Computed values

Compound  Symmetry  Theory  Result
CeLaN2  R-3m  r²SCAN  heat of formation -1.62 eV/atom
SnMgAg2Se4  P-42m  AFQMC on cohesion (against r²SCAN)  AFQMC correction to E_coh 0.04 eV/atom